{"compound": "AlSi12C12NH", "space_group": "P3m1", "method": "r²SCAN+rVV10", "exfoliation energy [meV/Å²]": 25.8, "monolayer ionization potential [eV]": 4.19, "total magnetic moment per area of an isolated single layer [μB per nm²]": 0, "calculated ΔE_g (free-standing 1L − bulk) [eV]": -0.81, "vacuum level offset ΔE_vac between the two sides of an isolated layer [eV]": 3.74}
{"compound": "Cd3Al2Si3O12", "space_group": "Ia-3d", "method": "r2SCAN meta-GGA", "enthalpy of formation [eV atom⁻¹]": -2.62}
{"compound": "orthorhombic GaTi₄Ge", "space_group": "Pmma", "method": "r2SCAN meta-GGA", "bulk modulus B_0 [GPa]": 135}
{"compound": "(001)-oriented orthorhombic ordered In₀.₅Ga₀.₅As surface", "space_group": "Pmn2₁", "method": "r²SCAN+rVV10", "specific surface energy [J/m²]": 0.96}
{"compound": "tetragonal Ni₂MgTb₂", "space_group": "P4/mbm", "method": "r2SCAN meta-GGA", "shear modulus of elasticity [GPa]": 27, "E [GPa]": 73}
{"compound": "monoclinic ZrPbTl₂S₄", "space_group": "C2/c", "method": "r2SCAN meta-GGA", "r2SCAN high-frequency relative permittivity": 9.36}
{"compound": "(112)-oriented tetragonal FeReV₆ surface", "space_group": "I4/mmm", "method": "r2SCAN meta-GGA", "specific surface energy [J/m²]": 3.05}
{"compound": "monoclinic Co₂Ni₃O₆", "space_group": "C2/m", "method": "r²SCAN+U", "enthalpy of formation [eV atom⁻¹]": -1.16}
{"compound": "monoclinic SnMg₂₅Se₂₇", "space_group": "Cm", "method": "r²SCAN+rVV10", "shear modulus of elasticity [GPa]": 16, "E [GPa]": 44}
{"compound": "orthorhombic ordered Zr₀.₂₅Ti₀.₇₅O₂", "space_group": "C222", "method": "r2SCAN meta-GGA", "shear modulus of elasticity [GPa]": 50, "E [GPa]": 138}
{"compound": "hexagonal Zr₂Hf₂CdN₃", "space_group": "P6₃/mmc", "method": "r2SCAN meta-GGA", "enthalpy of formation [eV atom⁻¹]": -1.48}
{"compound": "tetragonal Ta₂La₂Rb₂O₉", "space_group": "P4/mmm", "method": "r2SCAN meta-GGA", "enthalpy of formation [eV atom⁻¹]": -3.05}